Formula & Space group & System & Theory & Remark & Surface energy [J/m^2] \\
\hline
(110)-oriented Al$_{4}$NiSc surface & P2$_{1}$/m & film thickness 3.8 Å & MACE-MPA-0 (machine-learned potential) & - & 1.47 \\
(100)-oriented InNa$_{5}$O$_{4}$ surface & Pmmn & film thickness 11.0 Å & HSE06 & - & 0.85 \\
(010)-oriented Rh$_{6}$VTi$_{5}$ surface & Immm & film thickness 10.3 Å & PET-OMat-S (machine-learned potential) & - & 2.41 \\
(001)-oriented ordered Mg$_{0.5}$Hg$_{0.5}$O surface & C2/c & film thickness 5.3 Å & PBEsol & - & 0.38 \\
Ni2AuZn & I-4m2 & (100) surface, 5.6 Å film & SevenNet-l3i5 (machine-learned potential) & - & 1.55 \\
(110)-oriented RuMoHf$_{2}$ surface & P4/mmm & film thickness 9.1 Å & HSE06 & doubtful: it includes the strain energy of another functional's geometry & 2.51 \\
SrAg3Ga & I4mm & (100) surface, 9.4 Å film & r2SCAN & - & 0.79 \\
(100)-oriented Ga$_{2}$InAs$_{2}$Sb surface & I$\bar{4}$m2 & film thickness 6.3 Å & HSE06 & doubtful: it includes the strain energy of another functional's geometry & 0.59 \\